Compound  Symmetry  Functional  Result  expt.
CCo2Cr3P  Fd-3m  DFT-r2SCAN  mass per unit volume 7.16 g/cm3; energy relative to competing phases 57 meV atom⁻¹; cohesion energy 4.60 eV atom⁻¹; total density of states (TDOS) at EF 0.29 per eV per atom  -
niobium oxynitride  I4_1md  SCAN  mass per unit volume 5.19 g/cm3  -
Pt2Be2Tl  I4/mmm  DFT-r2SCAN  mass per unit volume 12.55 g/cm3; energy relative to competing phases 393 meV atom⁻¹; cohesion energy 4.43 eV atom⁻¹; total density of states (TDOS) at EF 0.25 per eV per atom  -
Sc2Ti5Ge2N10  P-3m1  r2SCAN+rVV10  mass per unit volume 5.16 g/cm3; energy relative to competing phases 29 meV atom⁻¹; cohesion energy 6.27 eV atom⁻¹; total density of states (TDOS) at EF 0.24 per eV per atom  -
3R-CNb2S2  -  DFT-r2SCAN  mass per unit volume 5.24 g/cm3; energy relative to competing phases 36 meV atom⁻¹; cohesion energy 6.31 eV atom⁻¹; total density of states (TDOS) at EF 0.31 per eV per atom  -
O3TaTl  C2/m  DFT-r2SCAN  mass per unit volume 8.62 g/cm3; energy relative to competing phases 17 meV atom⁻¹; cohesion energy 6.15 eV atom⁻¹  -
lanthanum monotelluride  P-6m2  DFT-PBEsol  mass per unit volume 6.73 g/cm3; total density of states (TDOS) at EF 0.77 per eV per atom  LaTe (cubic, Fm-3m): density 6.68 g/cm³ (theoretical density)
InGa3Sb4  P-43m  r2SCAN+rVV10  mass per unit volume 5.62 g/cm3; energy relative to competing phases 14 meV atom⁻¹; cohesion energy 3.06 eV atom⁻¹  -
tin ditelluride  P-3m1  optB86b-vdW  mass per unit volume 6.65 g/cm3; energy relative to competing phases 67 meV atom⁻¹; total density of states (TDOS) at EF 0.55 per eV per atom  -
ScZr2B4C  R-3m  DFT-r2SCAN  mass per unit volume 5.36 g/cm3; energy relative to competing phases 35 meV atom⁻¹; cohesion energy 6.93 eV atom⁻¹; total density of states (TDOS) at EF 0.19 per eV per atom  -
marcasite iron disulfide  -  DFT-r2SCAN  mass per unit volume 4.93 g/cm3; energy relative to competing phases -94 meV atom⁻¹; cohesion energy 4.04 eV atom⁻¹  density 4.9 g/cm³ (marcasite), cohesive energy 3.92 eV per atom (marcasite)
In2SbTe  P4/mmm  DFT-r2SCAN  mass per unit volume 6.85 g/cm3; energy relative to competing phases 115 meV atom⁻¹; cohesion energy 2.65 eV atom⁻¹; total density of states (TDOS) at EF 0.32 per eV per atom  -